{"formula": "SiO2 (amorphous, 4.1 surface OH per nm²)", "case": "C atom (in a molecule with no bond to the surface; bonded to H and 2 C; one of 5 alike) of intact adsorbed PhSH, coverage 0.69 per nm²", "xc": "HSE06 ΔSCF on r²SCAN+rVV10 geometries", "remark": "not checked against measurements; one small patch, and a learned potential made the glass; the surface is metastable, as it has a lower form", "core-level C 1s binding-energy shift (relative to C bonded to H and 2 C in gaseous PhSH, 1.39 and 1.39 Å from its heavy neighbours) [eV]": -0.76}